Computed values

We ran HSE on a (001) slab of Hf2Pt3 [I4/mmm, tetragonal] (slab thickness = 14.6 Å) and found that its vacuum work function is 5.1 eV. We ran HSE on Si at the Al position (site 1 of 4) in Ga4Al4N7As [Cm, monoclinic] (1 of 8 replaced) and found that its DOS near EF (about ±0.4 eV) is 0.071 states/eV per atom. We ran GGA-PBEsol on SrN6 [Fddd, orthorhombic] and found that its E_form is -0.3 eV per atom. In experiments on it, the formation enthalpy is 7.2 kJ/mol (298 K). We ran HSEsol on a (100) slab of Fe2Pt3 [Fdd2, orthorhombic] (slab thickness = 9.2 Å) and found that its net magnetization is 1.6 μ_B/atom. We ran HSE on the neutral Al self-interstitial in Y4Ga3Al [Pmm2, orthorhombic] (32-atom supercell) (remark: doubtful: a label or description may not fit the structure that was computed) and found that its DOS near EF (about ±0.4 eV) is 0.552 states/eV per atom. When the (100) surface of NiAl2 [Immm] (7.8 Å film) is calculated with vdW-DF-cx, the DOS near EF (about ±0.2 eV) is 0.323 states/eV per atom. When PbCd3Se2S2 [Cm, monoclinic] is calculated with LDA, the E_form is -0.5 eV per atom. We ran PBEsol+DMFT on Nb substituting for Pt in 1T-PtS2 [P-3m1] (1 in 9) and found that its largest paramagnetic-state d-shell local moment at long times is 0.555 μB and its largest unscreened (instantaneous) d-shell local moment is 1.688 μB. When the neutral H interstitial in MnGa4Al [I4/mcm, tetragonal] (24-atom supercell) is calculated with MS1, the DOS near EF (about ±0.4 eV) is 0.433 states/eV per atom, the spin polarisation near the Fermi level is -12.27 %, the total magnetization of the cell is 6.663 μB and the max. atomic spin moment ms is 1.829 μB. When a neutral Pd vacancy (10-fold site) in Pd6Sn2P [P31m, trigonal] (27-atom simulation cell, with respect to the elemental phases) is calculated with GGA-PBEsol, the formation enthalpy is 1.2 eV. We ran GGA-PBEsol on Ba2Ca2SbBiS [I4mm, tetragonal] (remark: doubtful) and found that its harmonic mean of the directional hole effective masses is 0.188 m0. When Ge at the Si position (next to 1 Si, 5 Ti and 3 Zr) in Zr2Ti3Si4 [P21/c, monoclinic] (1 of 16 replaced) is calculated with OFR2, the DOS near EF (about ±0.4 eV) is 0.619 states/eV per atom. We ran rVV10 on a (001) slab of Np2Se5 [P42/nmc, tetragonal] (slab thickness = 5.2 Å) (remark: doubtful: it includes the strain energy of another functional's geometry) and found that its E_surf is 0.5 J/m². We ran r²SCAN on Sc4Ir7Ge6 [Im-3m, cubic] and found that its DOS near EF (about ±0.4 eV) is 0.376 states/eV per atom. We ran r²SCAN on W at the La position in rhombohedral lanthanum gallate (1 of 6 replaced) and found that its total magnetization of the cell is 3 μB. We ran HISS on LaAg5Zn7 [C2] and found that its DOS near EF (about ±0.4 eV) is 0.379 states/eV per atom. When a (110) slab of La3AuZn2 (about 8 Å thick, with mercury in place of the outermost gold) is calculated with r²SCAN, the DOS near EF (about ±0.2 eV) is 0.989 states/eV per atom. When a neutral Ag vacancy (site 2 of 2) in PdAg2 [Pnma, orthorhombic] (Pd-rich environment, 36 atoms per supercell) is calculated with SOGGA (remark: doubtful: it includes the strain energy of another functional's geometry), the formation enthalpy is 1.5 eV. When CuAg3Cd2Ge2S2Te6 [P1, triclinic] is calculated with r²SCAN (remark: doubtful: the gap is so narrow that the bands may be inverted), the harmonic mean of the directional hole effective masses is 0.252 m0. When N at the O position (site 2 of 2) in Mg2VO3 [Immm, orthorhombic] (1 of 18 replaced) is calculated with r²SCAN, the lattice constant a is 2.966 Å, the b lattice parameter is 4.241 Å, the unit-cell edge length c is 9.060 Å, the average nearest-neighbor distance at the 6-coordinate dopant site is 2.084 Å and the atomic volume change ΔΩ/Ω0 is 0.004 %. When a (11-20) slab of CoNi [P-6m2, hexagonal] (slab thickness = 7.3 Å) is calculated with GGA-PBEsol, the E_surf is 2.9 J/m². We ran vdW-DF2 on Ti at the Cd position in stannite Cu2CdGeTe4 (1 of 5 replaced) (remark: doubtful: the moment doesn't fit the electron count, so bands are partly filled on this k-mesh) and found that its total magnetization of the cell is 1 μB and its max. atomic spin moment ms is 0.661 μB. When Co at the B position in SrB2PtO6 [R-3, rhombohedral] (1 of 8 replaced) is calculated with r2SCAN+rVV10, the substitution energy is 4.6 eV. When S substituting for P (next to 1 B) in InAlBP3 [P3m1] (1 in 27) is calculated with GGA-PBEsol, the substitution energy is -0.1 eV. We ran r²SCAN on the (11-20) surface of NbCu2 [P6/mmm] (4.2 Å film) and found that its average distance from each atom to its closest neighbor is 2.580 Å, its distance between the top and bottom atomic planes of the slab is 2.541 Å and its shortest interatomic distance d_min is 2.580 Å. When Sc2Sb2Se3S3 [Pm, monoclinic] is calculated with PET-OMat-S+D3(BJ) (machine-learned potential), the incompressibility is 37 GPa. When a (110) slab of TaRhCoZn [F-43m, cubic] (slab thickness = 8.5 Å) is calculated with PET-OMat-S (machine-learned potential), the E_surf is 1.9 J/m². When a (0001) slab of SrCa8Pd6 [R-3, rhombohedral] (slab thickness = 12.0 Å) is calculated with HSE, the vacuum work function is 2.6 eV. We ran HSE on the (010) surface of CdHgZnSe3 [Cm] (6.3 Å film) and found that its theoretical bandgap energy is 2.1 eV. We ran r²SCAN on a neutral Te vacancy in CoTeBr [Cm, monoclinic] (36-atom simulation cell, with respect to the elemental phases) (remark: doubtful: it includes the strain energy of another functional's geometry) and found that its formation enthalpy is 1.6 eV. We ran vdW-DF3-opt1 on BaRhSbF [P4/nmm, tetragonal] and found that its DOS near EF (about ±0.4 eV) is 0.465 states/eV per atom. When a (110) slab of Y4AgIn [P4/mmm, tetragonal] (slab thickness = 7.5 Å) is calculated with LDA (remark: doubtful: it includes the strain energy of another functional's geometry), the E_surf is 1.1 J/m².